Simulation summary

According to DFT-PBEsol, Cd$_4$ZnSe$_2$Te$_3$ (R3m) has a bulk modulus B of 47 GPa.

According to PET-OMat-S (machine-learned potential), Li$_3$Tl$_2$Br$_5$ (C2/m) has a bulk modulus B of 16 GPa.

At the PET-OMat-S (machine-learned potential) level, Zr$_4$RhGa (I422) shows a bulk modulus B of 110 GPa.

At the DFT-PBEsol level, Ti3Rh6SnGe2 (Immm) shows a bulk modulus B of 218 GPa.

At the vdW-DF-C09 level, ZnIn$_2$Se$_2$S$_2$ (Cmm2) shows a bulk modulus B of 45 GPa.

According to PET-OMat-S (machine-learned potential), Ag3PTe2S2 (Pc) has a bulk modulus B of 27 GPa.

According to DFT-PBEsol, Ba$_3$Be$_3$As$_2$PH$_3$ (R3) has a bulk modulus B of 60 GPa.

At the DFT (r2SCAN) level, Ti$_3$RhCo$_8$ (P2/m) (remark: doubtful) shows a bulk modulus B of 198 GPa.

According to PET-OMat-S (machine-learned potential), Ca2H3Br (P-3m1) has a bulk modulus B of 42 GPa.

According to hybrid DFT (HSE06), Nb$_2$Mn$_3$Ge (R$\bar{3}$m) (remark: doubtful: the cell isn't fully relaxed) has a bulk modulus B of 136 GPa.

According to rVV10, ZrTeHI (R3m) has a bulk modulus B of 38 GPa.

At the MACE-MPA-0 (machine-learned potential) level, Sn$_3$AsTe$_2$ (I4/mmm) shows a bulk modulus B of 41 GPa.

According to PET-OMat-S (machine-learned potential), Sc3RhGa3Si2 (P-62m) has a bulk modulus B of 103 GPa.

At the MACE-MPA-0 (machine-learned potential) level, TiNiCo$_6$ (Fm$\bar{3}$m) shows a bulk modulus B of 191 GPa.

According to MACE-MPA-0 (machine-learned potential), LiGaPb$_2$O$_6$ (P$\bar{3}$1m) has a bulk modulus B of 130 GPa.

According to PET-OMat-S+D3(BJ) (machine-learned potential), ordered HfS$_{0.5}$Se$_{1.5}$ (P2/m) has a bulk modulus B of 38 GPa.

At the DFT-PBEsol level, Mn$_3$CoNi$_4$Al$_8$ (I4/mmm) shows a bulk modulus B of 161 GPa.

According to DFT-PBEsol, CuAgBiO$_3$ (Pc) has a bulk modulus B of 76 GPa.

According to DFT (r2SCAN), HfAgZn (P$\bar{6}$2m) has a bulk modulus B of 118 GPa.

According to PET-OMat-S (machine-learned potential), Ca$_3$Hf$_2$TaN$_6$ (C2/m) has a bulk modulus B of 176 GPa.

At the PET-MAD-S 1.6 (machine-learned potential) level, L12 TaIr$_3$ shows a bulk modulus B of 273 GPa.

According to DFT-PBEsol, Zr$_2$TaFe (P4mm) has a bulk modulus B of 138 GPa.

At the HISS level, Ca$_2$BiSbO$_6$ (R$\bar{3}$) shows a bulk modulus B of 143 GPa.

According to PET-OMat-S (machine-learned potential), Sr2Zn2In5Ga (Amm2) has a bulk modulus B of 40 GPa.